First-principles data

## reactant complex of the gas-phase ligand exchange Ir(MeCp)(chd) + Al(CH3)3 → Ir(CH3)(chd) + Al(MeCp)(CH3)2, singlet; chd: 1,3-cyclohexadiene
ωB97X-D3(BJ) results
Ir–C distance (bond broken in the reaction): 2.20 Å
Mayer bond order for the iridium–carbon bond that undergoes cleavage in the reaction: 2.10
Al–C distance (bond broken in the reaction): 1.98 Å
Mayer bond order for the aluminum–carbon bond that undergoes cleavage in the reaction: 1.07
Ir–C distance (bond formed in the reaction): 3.80 Å
Mayer bond index of the Ir-C bond that the reaction creates: 0.00

## transition state of the gas-phase protolysis Ir(EtCp)(chd) + HI → Ir(chd)I + EtCpH, singlet path; EtCpH: 1-ethylcyclopentadiene, chd: 1,3-cyclohexadiene
ωB97X-D3(BJ) results
Ir-C distance (breaking bond): 2.20 Å
order of the breaking iridium-carbon bond from Mayer analysis: 1.79
H-I distance (breaking bond): 2.52 Å
order of the breaking hydrogen-iodine bond from Mayer analysis: 0.19
forming Ir–I bond length: 3.92 Å
Ir–I Mayer bond order (forming bond): 0.12

## gaseous IrMe3, name: trimethyliridium
ωB97X-D3(BJ) results
central atom–ligand distance d(Ir–C): 1.982 Å
min ∠C-Ir-C: 105 °
widest C–Ir–C angle: 106 °

## transition state of the gas-phase ligand exchange Ir(EtCp)(cod) + Al(CH3)3 → Ir(CH3)(cod) + Al(EtCp)(CH3)2, singlet path, step 1 of 2; cod: 1,5-cyclooctadiene
ωB97X-D3(BJ) results
Ir–C distance (bond broken in the reaction): 2.18 Å
Mayer bond order for the iridium–carbon bond that undergoes cleavage in the reaction: 1.47
Al–C distance (bond broken in the reaction): 1.99 Å
Mayer bond order for the aluminum–carbon bond that undergoes cleavage in the reaction: 0.90
Ir–C distance (bond formed in the reaction): 2.74 Å
Mayer bond index of the Ir-C bond that the reaction creates: 0.21

## the product complex of the gas-phase protolysis Ir(C2H4)2Cp + HI → Ir(C2H4)2I + CpH, singlet
ωB97X-D3(BJ) results
Ir–C distance (bond broken in the reaction): 2.16 Å
Mayer bond order for the iridium–carbon bond that undergoes cleavage in the reaction: 2.27
H–I distance (bond broken in the reaction): 2.78 Å
Mayer bond order for the hydrogen–iodine bond that undergoes cleavage in the reaction: 0.00
Ir–I distance (bond formed in the reaction): 2.69 Å
Mayer bond index of the Ir-I bond that the reaction creates: 0.73

## gaseous IrMeCl, name: chloro(methyl)iridium
ωB97X-D3(BJ) results
remark: a ground state's spin is unsure
distance between Ir and C: 1.945 Å
distance between Ir and Cl: 2.196 Å
C–Ir–Cl angle: 126 °

## gaseous Ir(CNMe), name: (methyl isocyanide)iridium
ωB97X-D3(BJ) results
central atom–ligand distance d(Ir–C): 1.805 Å